Computed values

The metal atom (of those within 4 Å) whose 1s level changes most at an O vacancy (charge +2) in amorphous InGaZnO_x (In/Ga/Zn molar ratio 3/2/1) was studied in HSE06 ΔSCF on r²SCAN geometries (remark: not checked against measurements; a learned potential made the glass; without the cell's charged background, about 0.2 eV higher per unit of positive charge), where its core-level In 3d binding-energy shift (relative to its element's mean in the defect-free film, mean over 4 sites where that is In) equals 0.42 eV, its core-level In 3d binding-energy shift (relative to its element's mean in the defect-free film, lowest of 4 sites where that is In) equals 0.17 eV and its core-level In 3d binding-energy shift (relative to its element's mean in the defect-free film, highest of 4 sites where that is In) equals 0.74 eV. the reaction MoCl5* + Si* → MoCl4* + SiCl* on Si-terminated hexagonal MoSi2(10-11) was studied in harmonic transition-state theory on optB88-vdW//rev-vdW-DF2 (remark: the same calculation in rev-vdW-DF2 missed its lab check on barriers; the surface itself rearranges), where its log10 of the forward rate constant in s⁻¹ (200 °C, per site at unit coverages) equals 1.3, its log10 of the forward rate constant in s⁻¹ (300 °C, per site at unit coverages) equals 3.4, its log10 of the forward rate constant in s⁻¹ (400 °C, per site at unit coverages) equals 4.8 and its log10 of the backward rate constant in s⁻¹ (300 °C, per site at unit coverages) equals -1.2. Within PBEsol, aluminum solute at the Σ11[1-10](113) symmetrical tilt grain boundary in face-centered cubic iridium (Γ = 1/0.86 atoms/nm²) (remark: only its sign in r2SCAN was checked against measurements) is found to have a Rice-Wang change in the work of separation per solute atom (negative if embrittling) (solute at its most stable site on either fracture surface) of -0.59 eV. Substitutional Ag in aluminium (Al) was studied in PBEsol (remark: this method missed its lab check), where its change in formation energy at a hydrostatic volume change of -1.5% equals 2 meV, its change in formation energy at a hydrostatic volume change of +1.5% equals -1 meV, its change in formation energy at -2% biaxial strain in the (111) plane equals 16 meV, its change in formation energy at +2% biaxial strain in the (111) plane equals 6 meV, its change in formation energy at -1% strain under uniaxial stress along [100] equals 6 meV and its change in formation energy at +1% strain under uniaxial stress along [100] equals 5 meV. Within r2SCAN, an O atom (neighbours Zn at 2.04 Å (which has 4 O), In at 2.06 Å (5 O), In at 2.25 Å (5 O), Zn at 2.27 Å (4 O); 2.63 Å from the defect) at interstitial H (charge -1; as H on metal; nearest metals Ga at 1.7 Å, Zn at 1.7 Å, In at 3.0 Å, Ga at 3.0 Å and In at 3.2 Å) in amorphous In-Ga-Zn oxide (In:Ga:Zn = 2:2:1) (remark: not checked against measurements; a learned potential made the glass; usually not the lowest form at this charge; includes a lasting rearrangement of the glass; without the cell's charged background, about 0.2 eV higher per unit of positive charge; with the core hole its sign may differ) is found to have an initial-state O 1s binding-energy shift (relative to its element's mean in the defect-free film) of -0.08 eV and an initial-state O 1s binding-energy shift (relative to the same atom without the defect) of 0.59 eV. the reaction Ru(Me-amd)2(CO)2* + O* → Ru(CH3NC(CH3)NCH2)(Me-amd)(CO)2* + OH* on Ru(0001) (Me-amd: N,N'-dimethylacetamidinate) was studied in optB88-vdW//rev-vdW-DF2 (remark: this method puts whole depositions too far uphill), where its reaction energy (each species adsorbed separately) equals -0.81 eV. A freestanding 1.4 nm (111) film of cubic cobalt metal (Co) in Fm-3m (conduction along [1-21] at 300 K, 7 atomic planes thick) was studied in RPBE on rescaled PBEsol geometries (remark: not checked against measurements), where its ballistic conductance per width equals 22.9 G₀/nm, its ballistic conductance per cross-sectional area equals 1.23 ×10¹⁵ S/m², its ratio to the bulk's ballistic conductance per area equals 0.773, its ratio to the bulk's conductivity (at the same constant relaxation time) equals 0.814 and its share of the ballistic conductance in the majority spin channel equals 39 %. The reaction H(surface) + 1/2 Cl2(g) → Cl(surface) + 1/2 H2(g) on Cl-exchanged Si(100)-(2×1):H (one H per dimer atom) with 5.1 H per nm² converted to Cl (1.18 nm² slab cell) was studied in HSE06//r²SCAN+rVV10 (remark: r2SCAN+rVV10 missed its lab check on metals), where its mean reaction energy (from zero up to this coverage) equals -1.60 eV.